{"compound": "monoclinic HfO2", "space_group": "No. 14", "system": "Va_{O}-S_{O} associate, charge +1, spin 1/2, on the O site with 3 Hf at a mean 2.08 Å and the O site with 3 Hf at a mean 2.08 Å, about C1 symmetry, nucleus: S with 4 Hf at 2.37 to 2.94 Å, part of the defect, 3.82 Å from the atom with the most spin", "method": "DFT-HSE06", "³³S nuclear quadrupole coupling constant [MHz]": 8.42, "asymmetry of the EFG tensor": 0.64, "site spin magnetisation (Voronoi-cell integration) [electrons]": 0.080, "local s-channel spin population (PAW-sphere projection) [electrons]": 0.007, "p-projected spin magnetization within the atom's PAW sphere [electrons]": 0.016, "integrated d spin density inside the atomic PAW sphere [electrons]": 0.008}
{"compound": "cubic diamond (C)", "system": "S_{C}-S_{C} associate, charge -1, spin 1/2, about Cs symmetry, nucleus: S with 6 C at 1.66 to 2.10 Å and 1 S at 2.35 Å, part of the defect and with the most spin", "method": "PBEsol on HSE06 geometries", "³³S nuclear quadrupole coupling constant [MHz]": 31.0, "site spin magnetisation (Voronoi-cell integration) [electrons]": 0.243}
{"compound": "4H-SiC", "system": "S_{C}-Ga_{Si} associate, 4H polytype, charge 0, spin 1/2, on the hexagonal site of C and the hexagonal site of Si, about C1 symmetry, nucleus: S with 3 Si at 2.16 to 2.19 Å and 1 Ga at 2.28 Å, part of the defect, 2.19 Å from the atom with the most spin", "method": "PBEsol on HSE06 geometries", "remark": "may not be the lowest state of this charge; the cell is far too small for this state; sensitive to the k-mesh", "³³S nuclear quadrupole coupling constant [MHz]": 5.55, "site spin magnetisation (Voronoi-cell integration) [electrons]": 0.024}
{"compound": "wurtzite GaN", "system": "S_{N}-Ca_{Ga} associate, charge +1, spin 1/2, about Cs symmetry, nucleus: S with 3 Ga at 2.23 to 2.24 Å and 1 Ca at 2.53 Å, part of the defect, 3.55 Å from the atom with the most spin", "method": "PBEsol on HSE06 geometries", "³³S nuclear quadrupole coupling constant [MHz]": 11.5, "site spin magnetisation (Voronoi-cell integration) [electrons]": 0.008}